Simulation summary

* MeSH adsorbed on α-cristobalite SiO2(101) with 2.4 OSiMe3 and 2.4 OH per nm², coverage 0.61 per nm², intact: rev-vdW-DF2//r2SCAN+rVV10 (remark: not checked against measurements; distant slab atoms move, so it may depend on the cell's size; one of several forms of this termination) ΔE_ads (negative means binding) -0.46 eV
* EtI adsorbed on Co(0001), with a full layer of H in fcc hollows, molecular adsorption, coverage 1.19 nm⁻²: r2SCAN+rVV10 (remark: not checked against measurements) ΔE_ads (negative means binding) -0.42 eV
* Ta(NtBu)(NEt2)3 adsorbed on fluorinated α-Al2O3(0001), with 15.3 bridging F per nm², coverage 0.73 per nm², intact: rev-vdW-DF2//r2SCAN+rVV10 (remark: not checked against measurements) ΔE_ads (negative means binding) -0.74 eV
* HCl adsorbed on Si(100)-(2×1), with one OH and one H on each dimer, and every OH on the same side of the row, coverage 0.85 per nm², intact: rev-vdW-DF2//r2SCAN+rVV10 (remark: not checked against measurements) ΔE_ads (negative means binding) -0.52 eV
* Ru(CH2CHCHCH2)(PhEt) adsorbed on Ru(10-15), PhEt: ethylbenzene: optB88-vdW//rev-vdW-DF2 (remark: the same calculation in rev-vdW-DF2 missed its lab check) binding energy to the surface (negative if bound) -4.45 eV, E_form (ref. Ru(s), CH₄(g), H₂(g)) 8.58 eV
* 1,2,4-triazole adsorbed on TiN(111), with a full layer of NH in the places of the next N, molecular adsorption, coverage 1.08 nm⁻²: r2SCAN+rVV10 (remark: not checked against measurements; an idealized termination) ΔE_ads (negative means binding) -0.55 eV
* SiCl₄ on Ge(111) whose top Ge atoms each carry one H, molecular adsorption, coverage 0.80 nm⁻²: ωB97M-V//r2SCAN+rVV10 (remark: not checked against measurements) ΔE_ads (negative means binding) -0.34 eV
* CF₄/Rh(111) adsorption system: RPBE//rev-vdW-DF2 (remark: the same calculation in rev-vdW-DF2 missed its lab check) binding energy to the surface (negative if bound) 0.08 eV, formation energy taking HF(g), CH₄(g) and H₂(g) as reference states 3.06 eV
* CH₄ on clean Ir(111), molecular adsorption, coverage 0.98 nm⁻²: rev-vdW-DF2 (remark: the same calculation in r2SCAN+rVV10 missed its lab check) ΔE_ads (negative means binding) -0.13 eV
* HBr on fluorinated wurtzite ZnO(101̄0) with 11.9 F/nm², molecular adsorption, coverage 0.75 nm⁻²: r2SCAN+rVV10 (remark: not checked against measurements; the surface is metastable, as it has a lower form; at best metastable, as a reacted form is lower in r2SCAN+rVV10) ΔE_ads (negative means binding) -0.46 eV
* CH2 adsorbed on bare anatase TiO2(101), coverage 0.86 per nm², intact: rev-vdW-DF2//r2SCAN+rVV10 (remark: not checked against measurements) ΔE_ads (negative means binding) -3.15 eV
* thiophene adsorbed on β-Si3N4(0001) with 6.0 F and 6.0 NH per nm², coverage 0.67 per nm², intact: HSE06-D3//r2SCAN+rVV10 (remark: not checked against measurements) ΔE_ads (negative means binding) -0.54 eV
* cyclo-CH₂CH₂CH₂CHCH_ads at the Mo(110) surface: r2SCAN+rVV10//rev-vdW-DF2 (remark: the same calculation in rev-vdW-DF2 missed its lab check) binding energy to the surface (negative if bound) -2.09 eV, E_f (vs. CH₄(g), H₂(g)) 3.34 eV
* SiH2(NEt2)2 adsorbed on fluorinated monoclinic HfO2(-111), with 18.3 F per nm², coverage 0.57 per nm², intact: ωB97M-V//r2SCAN+rVV10 (remark: not checked against measurements; the surface is metastable, as it has a lower form; a bond of the surface opens) ΔE_ads (negative means binding) -1.33 eV
* MeOH adsorbed on hydroxylated monoclinic ZrO2(-111), with 4.5 bridging OH per nm², molecular adsorption, coverage 0.75 nm⁻²: r2SCAN+rVV10 (remark: not checked against measurements; a bond of the surface opens) ΔE_ads (negative means binding) -1.35 eV
* adsorbed O₂ on clean Cu₂O(111), molecular adsorption, coverage 0.81 nm⁻²: r2SCAN+rVV10 (remark: not checked against measurements) ΔE_ads (negative means binding) -0.89 eV